First-principles data

formula	case	theory	remark	thermodynamic transition level ε(+3/+2) relative to the valence band maximum of amorphous ZrO2 [eV]
V_O with added H near the a-ZrO2/a-Al2O3 interface	a-ZrO2 side of interface 1, d = 5.4 Å	TASK	one site in one model; a metastable level in HSE06; the passivant doesn't stay bonded at the defect; includes a wider rearrangement of the stack; the same calculation in HSE06 missed its lab check	3.65